{"compound": "Sc3InBi2O4", "space_group": "#38", "method": "r2SCAN+rVV10", "remark": "doubtful: the cell and its end members may not have kept one structure", "mixing energy relative to Sc2BiO2 and In2BiO2 in the I4/mmm structure [meV atom⁻¹]": -5.622}